{"compound": "gaseous FeI(CO)3", "system": "name: tricarbonyliodoiron", "method": "binary-encounter-Bethe (BEB) theory on Hartree-Fock orbitals with an ωB97M-V threshold", "remark": "not checked against measurements; Hartree-Fock's electronic state may differ from DFT's; a ground state's spin is unsure", "total cross section for ionization by electron impact at 70 eV [Å²]": 15.1, "total cross section for ionization by electron impact at 100 eV [Å²]": 15.1, "total cross section for ionization by electron impact at 200 eV [Å²]": 12.7, "total cross section for ionization by electron impact at 500 eV [Å²]": 7.88, "total cross section for ionization by electron impact at 1000 eV [Å²]": 4.92}
{"compound": "gaseous Ti(CF3)(OMe)2", "system": "name: dimethoxo(trifluoromethyl)titanium", "method": "ωB97M-V//ωB97X-D3(BJ)", "remark": "not checked against measurements; spin-contaminated", "AEA (anion rearranges) [eV]": 2.42}
{"compound": "Σ49 (853)[-111] symmetric tilt grain boundary in fcc Rh", "method": "r²SCAN", "remark": "not checked against measurements", "work of separation [J/m²]": 3.92}
{"compound": "single carbon atom substituted into the iridium lattice 3.8 Å beneath the (100) face", "system": "structural relaxation displaces carbon from the site", "method": "BEEF-vdW on rescaled rev-vdW-DF2 geometries", "remark": "the same calculation in rev-vdW-DF2 missed its lab check on pure metals; the real surface reconstructs, unlike this one", "substitutional incorporation energy (C supplied by gaseous CH4 minus 2 H2, displaced Ir going to crystalline Ir) [eV]": 4.35}
{"compound": "amorphous HfO2 on amorphous In2O3", "system": "Hf atom (bonded to 5 O at 1.97 to 2.46 Å and 1 N at 2.05 Å; bonded to the added N; 0.9 Å into the amorphous HfO2 from the interface) at an O vacancy with added NH (charge +4; 1.3 Å into the amorphous In2O3 from the interface) in a stack", "method": "HSE06 ΔSCF", "remark": "atoms' shifts narrowly missed their lab check; one small model of the interface; includes a wider rearrangement of the stack; atoms move off their sites; the passivant doesn't stay bonded at the defect; the frozen core made Hf's shifts 21% too large in test molecules", "ΔE_B(Hf 4f) referenced to the average line position inside the a-HfO2 layer without the defect [eV]": 0.39}
{"compound": "gas-phase dissociative electron attachment e⁻ + BMe2(NSi2H6) → BMe2 + NSi2H6⁻", "method": "ωB97M-V//ωB97X-D3(BJ)", "remark": "not checked against measurements", "thermodynamic threshold (T = 0 K) [eV]": 2.85}
{"compound": "fluorite cerium(IV) oxide", "system": "Ba at the Ce position", "method": "r²SCAN with HSE06 band edges", "highest stable charge state [e]": 2, "minimum stable charge q_min [e]": -2}
{"compound": "gaseous GaMe2(OCH2CF3)", "system": "name: dimethyl(2,2,2-trifluoroethoxo)gallium", "method": "binary-encounter-Bethe (BEB) theory on Hartree-Fock orbitals with an ωB97M-V threshold", "remark": "not checked against measurements", "⟨σ_ion v⟩ for Maxwellian electrons at kT_e = 2 eV [m³/s]": 1.7e-16, "⟨σ_ion v⟩ for Maxwellian electrons at kT_e = 3 eV [m³/s]": 1.7e-15, "⟨σ_ion v⟩ for Maxwellian electrons at kT_e = 5 eV [m³/s]": 1.3e-14, "⟨σ_ion v⟩ for Maxwellian electrons at kT_e = 10 eV [m³/s]": 8.4e-14}
{"compound": "the reaction Al(CH2CHCH2)I2* → Al(CH2CHCH2)I* + I* on Al/Ni-terminated NiAl(110)", "method": "r²SCAN+rVV10//rev-vdW-DF2", "remark": "the same calculation in rev-vdW-DF2 missed its lab check; a bond is so stretched that an adsorbate may be little more than its pieces", "barrier height from the adsorbed reactant to the transition state [eV]": 0.21}
{"compound": "methylated a-SiO2 (SiOCH model) with 2.8 Si-CH3 and 1.4 OH per nm²", "system": "reaction O-H* + Ru(EtCp)2 → O-Ru(EtCp)* + EtCpH (Ru(EtCp)2 = bis(ethylcyclopentadienyl)ruthenium) at a full inhibitor layer of 1,3-diisopropylimidazol-2-ylidene (bound by IiPr + H* → C9H17N2*; 0.7 per nm²), A = 1.45 nm², P = 10 Pa", "method": "transition-state theory on rev-vdW-DF2//r²SCAN+rVV10", "remark": "not checked against measurements; one patch of a glass that a learned potential made; the slab may have a lower form; with estimated vibrations", "log10(r_net / s⁻¹) per site at 150 °C, competing reactions neglected": -27.9, "log10(r_net / s⁻¹) per site at 250 °C, competing reactions neglected": -21.9, "log10(r_net / s⁻¹) per site at 350 °C, competing reactions neglected": -18.1}
{"compound": "α-PbO2-type TiO2 with 7 Sn for Ti in 8 formula units", "system": "one quasi-random cell, stress-free", "method": "HSE06 on r²SCAN+rVV10 geometries", "remark": "the same calculation in r2SCAN+rVV10 missed its lab check; these methods wrongly put other TiO2 phases below rutile; the α-PbO2-type cell's phonons weren't tested", "total energy referenced to the rutile polymorph [meV per formula unit]": 37.6}
{"compound": "gaseous W(OMe)3⁻", "system": "triplet, anion of: trimethoxotungsten", "method": "r²SCAN-D4//ωB97X-D3(BJ)", "E_el(S = 0) − E_el(S = 1) [eV]": 0.43}
{"compound": "shorted MIM structure with iridium-terminated IrAl(001) plates and a (001)-oriented P4mm PbTiO3 insulator", "system": "t_FE = 17 cation layers, TiO2-terminated, IrAl (CsCl type) strained to the FE lattice, sharp interfaces, single domain", "method": "RPBE on r²SCAN+rVV10 geometries", "remark": "the same calculation in r2SCAN+rVV10 missed its lab check; the electrode is strained by up to 8.3%; carriers spilled into the film in r2SCAN+rVV10, so barriers and fields reflect a pinned band edge, not the interface; includes any change in the interface's bonding", "ferroelectric modulation of the electron barrier height (polarisation away from minus towards the electrode) [eV]": 0.81}
{"compound": "neutral Si–N bond hydrolysis in Si(OH)3–NHBH2 (SiBN cluster model) in water", "system": "3 additional explicit water molecules, pure water, associative mechanism", "method": "ωB97M-V/SMD//B3LYP-D4", "remark": "this method missed its lab check; in ωB97M-V/SMD it lies below a neighboring minimum, so is no barrier from that side", "ΔG_TS1 vs. isolated reactants (Si–O bond making plus 2 H transfers, T = 25 °C) [kJ/mol]": 94.9}
{"compound": "GaMe3 adsorbed on β-Si3N4(0001) with 6.0 F and 6.0 NH per nm²", "system": "not dissociated, surface concentration 0.67E14 cm-2", "method": "ωB97M-V//r²SCAN+rVV10", "remark": "not checked against measurements", "binding energy to the surface (negative if bound) [eV]": -0.57}
{"compound": "gaseous TiF3Cl", "method": "PBE0-D3(BJ)", "Ti-F bond length (central atom to ligand) [angstrom]": 1.737, "Ti-Cl bond length (central atom to ligand) [angstrom]": 2.178, "q(Ti) of the central atom, IAO [e]": 1.65, "atoms-in-molecules (AIM) charge of the central Ti atom [e]": 2.38}
{"compound": "amorphous multicomponent oxide with In, Ga and Zn cations in a mole ratio of 1:1:2", "system": "O atom (bonded to 2 In and 1 Zn at 1.92 to 2.12 Å), pristine structure from quench run 2", "method": "LAK on r²SCAN geometries", "remark": "such values missed their lab check; a learned potential made the glass", "¹⁷O C_Q [MHz]": 3.92}
{"compound": "the reaction Ta(CH3O)N* → TaN* + CH3O* on N-terminated ε-TaN(10-11)", "method": "harmonic transition-state theory on r²SCAN+rVV10//rev-vdW-DF2", "remark": "the same calculation in rev-vdW-DF2 missed its lab check on barriers", "base-10 logarithm of the forward reaction rate constant in s⁻¹ at 200 °C": -2.8, "base-10 logarithm of the forward reaction rate constant in s⁻¹ at 300 °C": -0.2, "base-10 logarithm of the forward reaction rate constant in s⁻¹ at 400 °C": 1.5, "300 °C reverse rate constant per site at unit coverages, log10(k/s⁻¹)": 2.2}
{"compound": "L12 Ni3Sn", "space_group": "Pm-3m", "method": "PBEsol + Boltzmann transport with electron-phonon scattering", "remark": "the same calculation in r2SCAN missed its lab check on Hall coefficients for a constant mean free path", "295 K ordinary Hall coeff. (low field, − for electrons, + for holes) [×10⁻¹⁰ m³/C]": -22.6, "Hall mobility limited by electron-phonon scattering at T = 295 K [cm² V⁻¹ s⁻¹]": 69}
{"compound": "gaseous Co(acac)", "system": "name: (acetylacetonato)cobalt", "method": "ωB97X-D3(BJ)", "Co partial atomic charge (Hirshfeld) [e]": 0.27, "net Hirshfeld charge on the acetylacetonato ligand [e]": -0.27, "Hirshfeld spin population on the Co atom": 1.95, "Hirshfeld spin population on the acetylacetonato ligand": 0.06}
{"compound": "CsCl-type osmium monosilicide", "method": "TASK", "remark": "not checked against measurements", "resistivity–mean free path product, constant-λ approximation [×10⁻¹⁶ Ω m²]": 18.3}
{"compound": "gaseous FeOF2⁻", "system": "sextet, anion of: difluorooxoiron", "method": "B2GP-PLYP-D3(BJ)//ωB97X-D3(BJ)", "remark": "the quartet is spin-contaminated, so the true gap may differ much", "electronic energy of the quartet relative to the sextet [eV]": 0.73}
{"compound": "1T-hafnium disulphide", "space_group": "P-3m1", "system": "P interstitial, Δμ_i = 0 for all elements, relative to the elemental phases", "method": "rev-vdW-DF2 with HSE06 band edges", "remark": "a lower state may be missing; the guest may have taken a host atom's site; not checked against measurements", "defect formation energy with E_F halfway between the VBM and CBM [eV]": 0.98, "energetically most favorable charge state, Fermi level halfway between VBM and CBM [e]": 3}
{"compound": "Sr-doped tetragonal (P42/nmc) HfO2 with Sr on 3.12% of cation sites and compensating vacancies on 1.56% of O sites", "system": "fully relaxed, single Hf31SrO63 SQS", "method": "HSE06 on r²SCAN+rVV10 geometries", "remark": "not checked against measurements; the tetragonal cell is distorted, and is tetragonal only on average", "highest occupied energy level vs. that of the polar Pca2_1 polymorph, aligned on the anions [eV]": 0.10, "E_CBM − E_CBM(polar Pca21 phase), aligned at the anions [eV]": 0.74}
{"compound": "the gas-phase dissociation ClO2F → ClOF + O", "method": "PBE0-D3(BJ)//ωB97X-D3(BJ)", "remark": "not checked against measurements", "bond dissociation energy D_0 [eV]": 3.13}
{"compound": "trigonal yttrium oxyfluoride", "system": "Ti interstitial", "method": "r²SCAN", "net atomic charge of Ti from Bader analysis, defect charge state +4 [e]": 2.19, "net atomic charge of Ti from Bader analysis, defect charge state +3 [e]": 2.01, "net atomic charge of Ti from Bader analysis, defect charge state +2 [e]": 1.61, "net atomic charge of Ti from Bader analysis, defect charge state +1 [e]": 1.31, "net atomic charge of Ti from Bader analysis, defect charge state 0 [e]": 1.07}
{"compound": "InGaZnO4", "space_group": "P2/m", "system": "Li on Zn's site next to N on O's site, Ga and Zn ordered in rows, charge -1, spin 1/2, on the O site with 2 Ga and 2 Zn at a mean 2.03 Å, about Cs symmetry, nucleus: O with 1 Zn at 2.05 Å and 3 In at 2.15 Å, 2.9 Å from the atom with the most spin", "method": "HSE06", "¹⁷O hyperfine coupling (A_xx + A_yy + A_zz)/3 [MHz]": -8.01, "anisotropic ¹⁷O hyperfine coupling constant b (A∥ = a + 2b) [MHz]": -3.40, "quadrupolar coupling constant χ of oxygen-17 [MHz]": 0.90, "asymmetry parameter of the electric-field-gradient (EFG) tensor": 0.04, "integrated spin magnetization in the atom's Voronoi volume [electrons]": 0.017, "s contribution to the site's PAW-sphere spin magnetisation [electrons]": 0.001}
{"compound": "bare a-HfO2", "system": "ligand transfer O* + SO2Cl2 → O-SO2Cl* + Cl*, which hands Cl to a top Hf atom (originally bonded to 5 O), 1.19 nm² surface cell", "method": "HSE06-D3(BJ)//r²SCAN+rVV10", "remark": "not checked against measurements; one patch of a glass that a learned potential made", "barrier height measured from the adsorbed state [eV]": 0.47, "transition-state energy relative to the separated reactants [eV]": -0.65, "reverse barrier [eV]": 2.66, "overall energy barrier (largest energy rise from any state to any later state) [eV]": 0.52}
{"compound": "Ge4Se3S", "space_group": "P-1", "system": "F interstitial, ordered compound, μ_i set to the pure elements", "method": "rev-vdW-DF2 with HSE06 band edges", "remark": "a lower state may be missing; not checked against measurements", "defect formation energy with E_F halfway between the VBM and CBM [eV]": -2.23, "energetically most favorable charge state, Fermi level halfway between VBM and CBM [e]": -1}
{"compound": "[Ga(HO2)(H2O)5]²⁺ dissolved in water", "system": "octahedral, singlet, ligand bound by 1 O, protonated at O; ligand, in any protonation state: peroxide", "method": "B3LYP-D4/C-PCM with no outer waters", "O–H bond length of the H with the most positive partial charge [angstrom]": 0.974, "ZPE correction [kJ/mol]": 375.0, "Ga coordination number": 6}
{"compound": "Cu_i in amorphous ZrB2", "system": "optimized from starting points in the largest free-volume pockets, avg. over sites", "method": "r²SCAN", "remark": "this method missed its lab check; a learned potential made the glass; single hops understate the barrier to diffusion", "lowest hopping barrier (single jump) [eV]": 1.86, "solution energy at the saddle point of the lowest-barrier hop, relative to bulk Cu [eV]": 1.98}
{"compound": "Bi–Bi pair (neutral atoms, isolated)", "system": "lowest state identified, spin-unrestricted SCF", "method": "scalar-relativistic r²SCAN", "⟨S²⟩(R = 1 Å)": 0.00, "⟨S²⟩(R = 1.1 Å)": 0.00, "⟨S²⟩(R = 1.2 Å)": 0.00, "⟨S²⟩(R = 1.3 Å)": 0.00, "⟨S²⟩(R = 1.4 Å)": 0.00, "⟨S²⟩(R = 1.5 Å)": 0.00}